DFT results

r²SCAN predicts that GaAl4P5 (I-4m2) has a harmonic mean of the directional hole effective masses of 0.339 m0. MACE-MPA-0 (machine-learned potential) predicts that La2W4Pb3SiC2 (I4mm) has a C44 of 42.27 GPa, a highest Gamma-point phonon wavenumber of the calculated cell of 655.8 1/cm, a Poisson's ratio (Voigt–Reuss–Hill average) of 0.312, a longitudinal wave velocity of the polycrystalline aggregate of 3.988 km s⁻¹, a transverse wave speed cT in a polycrystalline solid of 2.085 km s⁻¹ and a Debye temperature from elastic wave velocities of 256.2 K. r²SCAN predicts that AlB4N5 (R3m) (under biaxial strain of +1% in the (0001) plane) has a lowest zone-center optical phonon frequency (negative if imaginary) of 184.7 1/cm, a lattice thermal conductivity (κxx + κyy + κzz)/3 at 300 K of 160.7 W m-1 K-1, a κL (⊥ c, 300 K) of 205.9 W m-1 K-1 and a mean phonon thermal conductivity κph at 300 K, excluding phonon-isotope scattering of 191.5 W m-1 K-1. Stillinger-Weber (force field) predicts that Cd3Zn3S2Se4 (P3m1) (+1.6% uniaxial strain along [1-100]) (remark: without LO-TO splitting) has a highest optical phonon frequency at Γ of 417 1/cm. r²SCAN predicts that Sr2MgZn (R3m) has a cell length a of 4.727 angstrom, a lattice constant c of 23.99 angstrom, a mass per unit volume of 2.843 g/cm3 and a mean nearest-neighbor separation of 3.111 angstrom. r2SCAN+D3(BJ) predicts that ScBiSb2Se2Te4 (Pm) (+1% biaxial strain in the (010) plane) has a cell volume per atom of 31.4 A^3/atom. PBEsol gives WPt2Ni (I4/mmm) a B0 of 307 GPa. r²SCAN gives B2 KH (under biaxial strain of +2.4% in the (001) plane) (remark: without LO-TO splitting) a highest optical phonon frequency at Γ of 389 1/cm. SevenNet-l3i5 (machine-learned potential) predicts that Y3ZrO (Pm-3m) has a lowest zone-center optical phonon frequency (negative if imaginary) of 110.8 1/cm. SCAN0 gives CoZnI3Br (P1) a highest spin magnetic moment among all atomic sites of 2.676 μ_B. r2SCAN+D3(BJ) gives ZrNbAs2 (P6_3mc) a D(E) averaged from about 0.2 eV below to about 0.2 eV above EF of 0.508 states/eV per atom. HSE06 predicts that Ba2RuRhSi2 (P-4m2) (remark: doubtful: it relaxed to a cell whose proportions differ from the given one's by over 8%; without LO-TO splitting) has a highest optical phonon frequency at Γ of 379 1/cm.